Simulation summary

According to r2SCAN meta-GGA, a Fe₃AlGe(011̄2) slab (space group R3̄m, rhombohedral) has an E_vac − EF of 4.47 eV.

According to r2SCAN+rVV10, a CaLa₂Bi₂(310) slab (space group P4/mbm, tetragonal) has an E_vac − EF of 3.37 eV.

According to DFT (PBEsol), a Mg₃Au₆In(010) slab (space group P2₁/m, monoclinic) has an E_vac − EF of 4.47 eV.

At the r2SCAN meta-GGA level, the (201) surface of Zr4BN2 (space group Cmmm) shows an E_vac − EF of 3.37 eV.

Measurements on NbN (phase not stated) find a work function of 3.92 eV. According to r2SCAN meta-GGA, a NbN(101̄1) slab (space group P6̄2m, hexagonal) has an E_vac − EF of 3.91 eV.

At the r2SCAN meta-GGA level, a Ta₄W₂Mo₃(011̄3) slab (space group P3̄m1, trigonal) shows an E_vac − EF of 4.73 eV.

According to r2SCAN meta-GGA, a Sr₂FeIrO₆(100) slab (space group P1̄, triclinic) has an E_vac − EF of 3.49 eV.

At the r2SCAN meta-GGA level, the (110) surface of Hf4CN (space group I41md) shows an E_vac − EF of 4.42 eV.

At the r2SCAN+rVV10 level, a LaAl₄(103) slab (space group I4/mmm, tetragonal) shows an E_vac − EF of 4.10 eV.

At the r2SCAN meta-GGA level, a NaLi₆Au₅(011) slab (space group Immm, orthorhombic) shows an E_vac − EF of 2.46 eV.

At the r2SCAN+rVV10 level, the (100) surface of Pd4Se (space group P-421c) shows an E_vac − EF of 5.00 eV.

According to r2SCAN meta-GGA, a Ta₆CN₂(21̄1̄1) slab (space group P3̄1m, trigonal) has an E_vac − EF of 4.61 eV.

According to r2SCAN+rVV10, a Sc₅Pb₃(101̄2) slab (space group P6₃/mcm, hexagonal) has an E_vac − EF of 3.87 eV.

At the r2SCAN meta-GGA level, a Sc₃Pd₄In(211) slab (space group Im3̄m, cubic) shows an E_vac − EF of 3.46 eV.

According to r2SCAN+rVV10, a Nd₃ZnO(010) slab (space group Cmcm, orthorhombic) has an E_vac − EF of 3.19 eV.

According to r2SCAN meta-GGA, a Ca₃CuAg(101) slab (space group P2₁/m, monoclinic) has an E_vac − EF of 2.57 eV.